baddeleyite-type HfO2, La_Hf, charge +2, spin 3/2, about C1 symmetry, nucleus: Hf with 7 O at 2.00 to 2.31 Å, 6.61 Å from the atom with the most spin / DFT-HSE06 (remark: a lower, rearranged state exists; the isotropic part lacks core polarization) / isotropic ¹⁷⁷Hf hyperfine coupling a: -8.00 MHz / axial ¹⁷⁷Hf hyperfine coupling b (A∥ = a + 2b): 0.40 MHz
HfZrO4 [Pc], H_i, polar orthorhombic phase, Hf and Zr in alternate (001) planes, charge 0, spin 1/2, about C1 symmetry, nucleus: Hf with 7 O at 2.04 to 2.31 Å and 1 H at 2.41 Å, 3.37 Å from the atom with the most spin / DD-PBE0 on HSE06 geometries (remark: hardly checked against measurements for such a metal; this charge is never the stable one; the isotropic part lacks core polarization) / isotropic ¹⁷⁷Hf hyperfine coupling a: -9.14 MHz / axial ¹⁷⁷Hf hyperfine coupling b (A∥ = a + 2b): 1.24 MHz
β-Si3N4 [P63/m], Hf on Si's site, charge -1, spin 1/2, about Cs symmetry, nucleus: Hf with 5 N at 2.00 to 2.72 Å, part of the defect and with the most spin / DD-PBE0 on HSE06 geometries (remark: hardly checked against measurements for such a metal; the orbital term is left out, and may be large; the isotropic part lacks core polarization) / isotropic ¹⁷⁷Hf hyperfine coupling a: 35.2 MHz / axial ¹⁷⁷Hf hyperfine coupling b (A∥ = a + 2b): 15.1 MHz
HfSiO4 [I4_1/amd], V_Hf–H_i center, charge 0, spin 1/2, about C1 symmetry, nucleus: Hf with 8 O at 2.11 to 2.27 Å, 4.17 Å from the atom with the most spin / DD-PBE0 on HSE06 geometries (remark: this charge is never the stable one; the isotropic part lacks core polarization) / isotropic ¹⁷⁷Hf hyperfine coupling a: -1.34 MHz / axial ¹⁷⁷Hf hyperfine coupling b (A∥ = a + 2b): 0.14 MHz